According to DFT (r2SCAN), an interstitial N atom (N_i) in monoclinic Re2RhPt8 in C2/m, No. 12 has a binding energy of one added N atom of -2.08 eV, a volume that one added N atom takes up of 11.3 Å³ and a change of the cell's net moment with one N atom added of 0.00 μB.
According to r2SCAN+rVV10, an interstitial N atom (N_i) in orthorhombic Nd3SbTe2 in Immm, No. 71 (remark: 4f moments left out) has a binding energy of one added N atom of 1.03 eV, a volume that one added N atom takes up of 15.4 Å³ and a change of the cell's net moment with one N atom added of 0.00 μB.
At the DFT (r2SCAN) level, interstitial N in PtAs in P-3m1 shows a binding energy of one added N atom of -2.81 eV, a volume that one added N atom takes up of 10.7 Å³ and a change of the cell's net moment with one N atom added of 0.00 μB.
According to DFT (r2SCAN), an interstitial N atom (N_i) in tetragonal TiTaCu in P4/nmm, No. 129 has a binding energy of one added N atom of 3.18 eV, a volume that one added N atom takes up of 6.2 Å³ and a change of the cell's net moment with one N atom added of 0.00 μB.